DFT results

Task: estimate the rev-vdW-DF2 result for an ordered monolayer of the thiol C11H24S (R-SH → RS* + ½ H2, R = undecyl) on clean tungsten (110) surface (molecules packed at 4.04 per nm², 2 to a cell).
Answer: number of gauche dihedrals in the tail chains 0 per cell, mean number of surface anchoring bonds 3 per molecule and average S(molecule)–W(surface) bond distance 2.47 Å

Q: What does r2SCAN meta-GGA give for a substrate-free layer, 2.99 nm thick, parallel to the (100) plane of Nb (Im3̄m, #229) (18 monolayers, 300 K, transport along [001]) (remark: not checked against measurements)?
A: The ballistic-limit G/W (chemical potential shift Δμ = -0.2 eV) is 63.3 G₀/nm, the ballistic-limit G/W (chemical potential shift Δμ = -0.1 eV) is 58.1 G₀/nm, the ballistic-limit G/W (chemical potential shift Δμ = +0.1 eV) is 50.7 G₀/nm and the ballistic-limit G/W (chemical potential shift Δμ = +0.2 eV) is 42.6 G₀/nm.

Q: What does r2SCAN meta-GGA give for an O atom (bonded to 3 Ga; 2.32 Å from the defect) at an O vacancy holding two H (charge 0; as two H on metals; the missing O was bonded to 3 Ga; nearest metals Ga at 1.7 Å, Ga at 1.9 Å, Ga at 2.1 Å, Ga at 2.9 Å and Ga at 3.2 Å) in glassy Ga₂O₃ (remark: such values missed their lab check; a learned potential made the glass)?
A: The C_Q(¹⁷O) is 5.67 MHz and the electric field gradient asymmetry parameter is 0.25.

Q: What does harmonic transition-state theory on optB88-vdW//rev-vdW-DF2 give for scission of surface-bound Mo(CO)₆ into surface-bound Mo(CO)₅ and CO on Mo(110) predosed with H to 11.4 atoms/nm² (supercell area of 1.75 nm²) (remark: the same calculation in rev-vdW-DF2 missed its lab check on clean surfaces' barriers; may be too fast, as any rise to the separated fragments isn't counted)?
A: The log10 of the forward rate constant in s⁻¹ at 200 °C is 12.4, the log10 of the forward rate constant in s⁻¹ at 300 °C is 12.5, the log10 of the forward rate constant in s⁻¹ at 400 °C is 12.6 and the log10 of the reactive sticking coefficient at 300 °C, neglecting site blocking by the layer is 0.0.

Task: estimate the RPBE on r2SCAN geometries result for Sb substituting for Si at the (110) stacking fault in WSi₂ (I4/mmm, #139) (displacement vector 1/4[11̄1]) (remark: not checked against measurements).
Answer: segregation energy at the site closest to the fault plane (negative = bound) 0.278 eV and E_seg at the most stable site near the fault, negative for binding 0.030 eV

Task: estimate the HSE06 on r2SCAN geometries result for a Zn atom (neighbours O at 1.95, 1.95, 1.98 and 2.00 Å; nearest metal Zn at 2.93 Å; 4.25 Å from the defect) at an O vacancy (charge +1; the missing O was bonded to 2 Ga and 2 Zn; nearest metals Ga at 1.6 Å, Zn at 1.9 Å, Zn at 2.4 Å, Ga at 2.4 Å and Zn at 3.5 Å) in glassy InGaZnO₄ (remark: not checked against measurements; a learned potential made the glass; the isotropic part lacks core polarization; this form is never the stable one in HSE06).
Answer: zinc-67 isotropic hyperfine constant 10.1 MHz, ⁶⁷Zn hyperfine tensor eigenvalue closest to zero 9.0 MHz, principal ⁶⁷Zn HFCC (middle in magnitude) 9.4 MHz and largest-magnitude ⁶⁷Zn A-tensor principal component 11.8 MHz

Task: estimate the detailed balance with unit sticking on rev-vdW-DF2 result for the cyclo[CH(CH₃)CH₂CH₂CH₂CH₂] surface species on iridium (111) (remark: this method missed its lab check on binding energies).
Answer: log10(kd/s⁻¹) for desorption at 200 °C 8.3, log10(kd/s⁻¹) for desorption at 300 °C 9.8 and log10(kd/s⁻¹) for desorption at 400 °C 10.8

Q: What does transition-state theory on HSE06-D3(BJ)//r2SCAN+rVV10 give for the reaction SiH3CH3(g) + H* → SiH2CH3* + H2(g) (exchange with a surface group; the two bonds swap partners) at a surface Ge atom next to Ge on H-covered Si(001)-2×1 (2.36 nm² cell) (remark: not checked against measurements)?
A: The log10 of the rate constant (s⁻¹) for reaction from the adsorbed state at 800 °C is 3.5.

Q: What does r2SCAN+rVV10//rev-vdW-DF2 give for TiHF₃ adsorbed on the (110) facet of Al₃Ti with Al as the terminating layer (remark: the same calculation in rev-vdW-DF2 missed its lab check)?
A: The reaction energy of formation from solid titanium, gaseous HF and gaseous H₂ is -6.86 eV.

Q: What does B2GP-PLYP-D3(BJ)//ωB97X-D3(BJ) give for the gas-phase DI channel e⁻ + WHCl₄ → 2e⁻ + WCl₄⁺ + H (remark: not checked against measurements)?
A: The reaction threshold energy from thermochemistry at 0 K is 9.86 eV.

Task: estimate the r2SCAN meta-GGA result for an O atom (bonded to 1 In and 3 Zn; 2.62 Å from the defect) at interstitial H (charge -1; as a hydroxyl; nearest metals Zn at 2.4 Å, Zn at 2.5 Å, In at 2.6 Å, In at 2.6 Å and In at 3.1 Å) in amorphous In-Ga-Zn oxide (In:Ga:Zn = 5:1:6) (remark: not checked against measurements; a learned potential made the glass; it may ionize in a larger cell; metals trap two of the electrons, and in HSE06 such forms are almost never as stable as charge +1; includes a lasting rearrangement of the glass; without the cell's charged background, about 0.2 eV higher per unit of positive charge; with the core hole its sign may differ).
Answer: initial-state O 1s binding energy relative to the average for oxygen in the defect-free film -0.26 eV and initial-state O 1s core-level shift (CLS) from the same atom's binding energy in the pristine structure -0.07 eV

Q: What does PBEsol on rescaled r2SCAN geometries give for a substrate-free layer, 1.86 nm thick, parallel to the (111) plane of Cu (Fm3̄m, #225) (9-atomic-layer slab, ordered H adsorption on the top side at a coverage of 9 × 10¹⁴ atoms/cm²) (remark: not checked against measurements)?
A: The E_ads per H atom (vs. ½ H₂, negative = exothermic, ZPE excluded) is -0.37 eV.

Task: estimate the HSE06 (relaxed in HSE06) result for a substitutional chlorine impurity (Cl_O) in an amorphous oxide of In and Ga in the atomic ratio 3:1 (O site, pre-defect bonds 1.89/1.98 Å to Ga and 2.15/2.45 Å to In, EF = EC, vs. ½Cl₂ and ½O₂) (remark: a learned potential made the glass; not checked against measurements; one site in one model; the ion has left its site, so it's more like an interstitial near a neutral vacancy; includes a lasting rearrangement of the glass).
Answer: energy of formation for charge state -1 5.26 eV

Task: estimate the r2SCAN+rVV10 with spin–orbit coupling result for vanadium on Mo's site in free-standing monolayer MoS2 (2H) under 2% biaxial compression (remark: such values missed their lab check).
Answer: donor level (+/0) above Ev -0.33 eV, donor level (+/0) below Ec 2.25 eV, charge-state transition energy E(+1/0) on the absolute vacuum scale -6.36 eV, acceptor level (0/-) above Ev 0.50 eV, acceptor level (0/-) below Ec 1.43 eV and charge-state transition energy E(0/-1) on the absolute vacuum scale -5.53 eV

Q: What does PBEsol ΔSCF on r2SCAN+rVV10 geometries give for a C atom (in a molecule with no bond to the surface; bonded to 3 H and N; one of 4 alike) of intact adsorbed Zr(NEtMe)4 on amorphous SiO₂ with 4.1 OH groups/nm² (coverage 0.69 × 10¹⁴ cm⁻²) (remark: not checked against measurements; one small patch, and a learned potential made the glass; the surface is metastable, as it has a lower form; at best metastable, as a reacted form is lower)?
A: The C 1s photoemission binding-energy shift ΔEb from the C site bonded to 3 H and N in an isolated TEMAZr molecule is 0.10 eV.

Task: estimate the HSE06 on r2SCAN geometries result for an In atom (bonded to 5 O and 1 H; to 5 O without the defect; 2.03 Å from the defect) at interstitial H (charge -1; as H on metal; nearest metals In at 1.8 Å, In at 2.0 Å, Ga at 2.1 Å, In at 2.6 Å and In at 3.5 Å) in amorphous In-Ga-Zn-O (In:Ga:Zn = 4:2:3) (remark: such values missed their lab check, which had only other elements; a learned potential made the glass; usually not the lowest form at this charge).
Answer: C_Q(¹¹⁵In) 148 MHz